Simulation summary

Q: What does r2SCAN meta-GGA give for ordered MgSe0.4Te0.6 [#119]?
A: The cell volume per atom is 30.6 Å3/atom.

Task: estimate the HISS result for MgZn3O2S2 [C2].
Answer: electron band mass 0.25 m_e

Task: estimate the Stillinger-Weber (force field) result for Hg2Zn2Se3S [#5].
Answer: polycrystalline shear wave velocity 1.912 km/s and elastic Debye temperature θD 219.5 K

Q: What does HSE03 give for Nb6RuAu [#200]?
A: The calculated energy gap is 0.00 eV.

Task: estimate the PET-OMAD-S (machine-learned potential) result for Ag2CuPS4 [#82].
Answer: compression modulus 73 GPa

Q: What does r2SCAN-L give for Ba2Ca2P2O [I4/mmm]?
A: The calculated Eg^dir is 0.753 eV.

Task: estimate the DFT (PBEsol) result for chalcopyrite CuGaSe2 [I-42d] (+0.75% biaxial strain in the (110) plane).
Answer: ΔE vs. the undeformed cell 0.976 meV/atom and average in-plane normal stress (+ tensile, − compressive) 0.965 GPa

Task: estimate the DFT (PBEsol) result for LaAs2 [P21/c].
Answer: enthalpy of formation -1.07 eV per atom

Task: estimate the DFT (PBEsol) result for La3GaO [#221].
Answer: compression modulus 75 GPa

Task: estimate the DFT (PBEsol) result for NaFeTiS4 [#8] (external pressure of 2.5 GPa).
Answer: lowest optical phonon frequency at Γ (imaginary shown as negative) 93.99 1/cm

Q: What does PET-OMat-S (machine-learned potential) give for TaNbIn [#107]?
A: The cell volume per atom is 19.5 Å3/atom.

Q: What does DFT (PBEsol) give for Ra2ZrSnO6 [#225]?
A: The calculated Eg^dir is 3.862 eV.

Task: estimate the SCAN result for titanium(III) nitride (TiN) [#194] (input structure in space group P63/mmc).
Answer: density of states within about 0.2 eV of the Fermi energy 0.485 states/eV per atom, average vF 4.898 10⁵ m/s and energy relative to the rock-salt phase 115.9 meV/atom

Q: What does DFT (PBEsol) give for KLiWO4 [I-4]?
A: The static dielectric constant κ is 5.7.

Task: estimate the vdW-DF result for CaCd3O4 [#221].
Answer: cell volume per atom 14.3 Å3/atom

Q: What does DFT (PBEsol) give for BaMgRh2N2 [P4/mmm] (on the lattice of CaMgRh2N2) (remark: without LO-TO splitting)?
A: The highest-frequency Γ mode without LO–TO splitting is 815 1/cm.